Simulation summary

When Ag2GaGeS4 (space group I-4) is calculated with r2SCAN, the ωp is 1.02 eV, the √⟨v_F²⟩ is 1.80 ×10⁵ m/s, the ρλ is 107 ×10⁻¹⁶ Ω m², the ħω_p,min is 0.92 eV, the largest intraband plasma frequency is 1.07 eV and the figure of merit ρλ along the optimal transport axis is 95.8 ×10⁻¹⁶ Ω m².
When Mg2PdAu8 (space group C2/m, #12) is calculated with r2SCAN, the ωp is 6.39 eV, the √⟨v_F²⟩ is 10.1 ×10⁵ m/s, the ρλ is 12.7 ×10⁻¹⁶ Ω m², the ħω_p,min is 5.99 eV, the largest intraband plasma frequency is 6.68 eV and the figure of merit ρλ along the optimal transport axis is 12.0 ×10⁻¹⁶ Ω m².
When Ba2ZnInN (space group P21/m) is calculated with r²SCAN+rVV10, the ωp is 2.55 eV, the √⟨v_F²⟩ is 3.98 ×10⁵ m/s, the ρλ is 34.7 ×10⁻¹⁶ Ω m², the ħω_p,min is 1.23 eV, the largest intraband plasma frequency is 3.90 eV and the figure of merit ρλ along the optimal transport axis is 17.2 ×10⁻¹⁶ Ω m².
When LiCu2Se2 (space group P-3m1, #164) is calculated with r2SCAN, the ωp is 3.04 eV, the √⟨v_F²⟩ is 3.06 ×10⁵ m/s, the ρλ is 17.0 ×10⁻¹⁶ Ω m², the ħω_p,min is 2.41 eV, the largest intraband plasma frequency is 3.31 eV and the figure of merit ρλ along the optimal transport axis is 14.6 ×10⁻¹⁶ Ω m².
We ran r2SCAN on eta-Ti3N2 and found that its ωp is 2.80 eV, its √⟨v_F²⟩ is 3.09 ×10⁵ m/s, its ρλ is 20.6 ×10⁻¹⁶ Ω m², its ħω_p,min is 2.50 eV, its largest intraband plasma frequency is 3.31 eV and its figure of merit ρλ along the optimal transport axis is 16.0 ×10⁻¹⁶ Ω m².
When LiV2Se4 (space group C2/m, #12) is calculated with r2SCAN, the ωp is 1.35 eV, the √⟨v_F²⟩ is 1.90 ×10⁵ m/s, the ρλ is 55.7 ×10⁻¹⁶ Ω m², the ħω_p,min is 0.57 eV, the largest intraband plasma frequency is 1.74 eV and the figure of merit ρλ along the optimal transport axis is 35.0 ×10⁻¹⁶ Ω m².
When Y6Mg5Bi (space group Immm, #71) is calculated with r2SCAN, the ωp is 2.51 eV, the √⟨v_F²⟩ is 3.10 ×10⁵ m/s, the ρλ is 25.9 ×10⁻¹⁶ Ω m², the ħω_p,min is 2.02 eV, the largest intraband plasma frequency is 2.93 eV and the figure of merit ρλ along the optimal transport axis is 19.4 ×10⁻¹⁶ Ω m².
We ran r2SCAN on Re2Co21B6 (space group Fm-3m, #225) and found that its ωp is 2.03 eV, its √⟨v_F²⟩ is 1.17 ×10⁵ m/s, its ρλ is 19.0 ×10⁻¹⁶ Ω m² and its transport spin polarization Pt is 49 %.
We ran r2SCAN on BaPdAl (space group Pbcm, #57) and found that its ωp is 2.74 eV, its √⟨v_F²⟩ is 3.99 ×10⁵ m/s, its ρλ is 30.6 ×10⁻¹⁶ Ω m², its ħω_p,min is 1.55 eV, its largest intraband plasma frequency is 3.72 eV and its figure of merit ρλ along the optimal transport axis is 18.8 ×10⁻¹⁶ Ω m².
We ran r2SCAN on CaLa2Au (space group Cmcm, #63) and found that its ωp is 2.36 eV, its √⟨v_F²⟩ is 2.72 ×10⁵ m/s, its ρλ is 25.1 ×10⁻¹⁶ Ω m², its ħω_p,min is 1.81 eV, its largest intraband plasma frequency is 2.62 eV and its figure of merit ρλ along the optimal transport axis is 19.9 ×10⁻¹⁶ Ω m².
We ran r2SCAN on Sr3Ru2O7 (space group I4/mmm) and found that its ωp is 2.82 eV, its √⟨v_F²⟩ is 5.07 ×10⁵ m/s, its ρλ is 32.3 ×10⁻¹⁶ Ω m², its ħω_p,min is 0.25 eV, its largest intraband plasma frequency is 3.46 eV and its figure of merit ρλ along the optimal transport axis is 21.7 ×10⁻¹⁶ Ω m².
When MnPdAl2 (space group P4/mmm, #123) is calculated with r2SCAN, the ωp is 6.55 eV, the √⟨v_F²⟩ is 7.57 ×10⁵ m/s, the ρλ is 9.48 ×10⁻¹⁶ Ω m², the ħω_p,min is 6.21 eV, the largest intraband plasma frequency is 7.18 eV and the figure of merit ρλ along the optimal transport axis is 7.74 ×10⁻¹⁶ Ω m².
When Zn5Al4 (space group I4/mmm, #139) is calculated with r2SCAN, the ωp is 10.73 eV, the √⟨v_F²⟩ is 15.5 ×10⁵ m/s, the ρλ is 6.85 ×10⁻¹⁶ Ω m², the ħω_p,min is 10.46 eV, the largest intraband plasma frequency is 11.25 eV and the figure of merit ρλ along the optimal transport axis is 6.24 ×10⁻¹⁶ Ω m².
When NbCrCo (space group Amm2, #38) is calculated with r2SCAN, the ωp is 2.27 eV, the √⟨v_F²⟩ is 1.71 ×10⁵ m/s, the ρλ is 17.9 ×10⁻¹⁶ Ω m², the ħω_p,min is 2.14 eV, the largest intraband plasma frequency is 2.39 eV and the figure of merit ρλ along the optimal transport axis is 16.0 ×10⁻¹⁶ Ω m².
When Ti6Be23 (space group Fm-3m, #225) is calculated with r2SCAN, the ωp is 2.60 eV, the √⟨v_F²⟩ is 2.91 ×10⁵ m/s, the ρλ is 24.9 ×10⁻¹⁶ Ω m² and the transport spin polarization Pt is 2 %.
When MnFeRu2 (space group Imm2) is calculated with r2SCAN, the ωp is 4.00 eV, the √⟨v_F²⟩ is 3.12 ×10⁵ m/s, the ρλ is 10.7 ×10⁻¹⁶ Ω m², the ħω_p,min is 2.83 eV, the largest intraband plasma frequency is 4.96 eV and the figure of merit ρλ along the optimal transport axis is 7.38 ×10⁻¹⁶ Ω m².
We ran r2SCAN on Cu7Ag (space group P4/mmm, #123) and found that its ωp is 8.51 eV, its √⟨v_F²⟩ is 11.0 ×10⁵ m/s, its ρλ is 7.68 ×10⁻¹⁶ Ω m², its ħω_p,min is 8.47 eV, its largest intraband plasma frequency is 8.59 eV and its figure of merit ρλ along the optimal transport axis is 7.52 ×10⁻¹⁶ Ω m².
When Lu2Pd2In (space group P4/mbm) is calculated with r2SCAN, the ωp is 3.67 eV, the √⟨v_F²⟩ is 4.80 ×10⁵ m/s, the ρλ is 19.7 ×10⁻¹⁶ Ω m², the ħω_p,min is 3.21 eV, the largest intraband plasma frequency is 4.44 eV and the figure of merit ρλ along the optimal transport axis is 15.2 ×10⁻¹⁶ Ω m².
We ran r2SCAN on Sc5Mg2Ir2In (space group P4/mbm, #127) and found that its ωp is 2.92 eV, its √⟨v_F²⟩ is 3.01 ×10⁵ m/s, its ρλ is 19.8 ×10⁻¹⁶ Ω m², its ħω_p,min is 2.63 eV, its largest intraband plasma frequency is 3.44 eV and its figure of merit ρλ along the optimal transport axis is 18.2 ×10⁻¹⁶ Ω m².
We ran r2SCAN on BaNi2AsP (space group I4mm, #107) and found that its ωp is 4.74 eV, its √⟨v_F²⟩ is 4.92 ×10⁵ m/s, its ρλ is 11.1 ×10⁻¹⁶ Ω m², its ħω_p,min is 2.92 eV, its largest intraband plasma frequency is 5.42 eV and its figure of merit ρλ along the optimal transport axis is 8.53 ×10⁻¹⁶ Ω m².
We ran r2SCAN on LuNiSi3 (space group Cmmm, #65) and found that its ωp is 4.41 eV, its √⟨v_F²⟩ is 7.31 ×10⁵ m/s, its ρλ is 19.5 ×10⁻¹⁶ Ω m², its ħω_p,min is 2.74 eV, its largest intraband plasma frequency is 5.17 eV and its figure of merit ρλ along the optimal transport axis is 14.8 ×10⁻¹⁶ Ω m².
We ran r2SCAN on V3Co4Ga (space group P4/mmm) and found that its ωp is 1.91 eV, its √⟨v_F²⟩ is 1.95 ×10⁵ m/s, its ρλ is 27.9 ×10⁻¹⁶ Ω m², its ħω_p,min is 1.58 eV, its largest intraband plasma frequency is 2.06 eV and its figure of merit ρλ along the optimal transport axis is 24.6 ×10⁻¹⁶ Ω m².
We ran r²SCAN+rVV10 on HgIrBr6 (space group C2/m, #12) and found that its ωp is 0.45 eV, its √⟨v_F²⟩ is 1.01 ×10⁵ m/s, its ρλ is 283 ×10⁻¹⁶ Ω m², its ħω_p,min is 0.22 eV, its largest intraband plasma frequency is 0.69 eV and its figure of merit ρλ along the optimal transport axis is 134 ×10⁻¹⁶ Ω m².
When NaCl-type thorium monosulfide is calculated with r2SCAN, the ωp is 5.76 eV, the √⟨v_F²⟩ is 7.00 ×10⁵ m/s and the ρλ is 10.8 ×10⁻¹⁶ Ω m².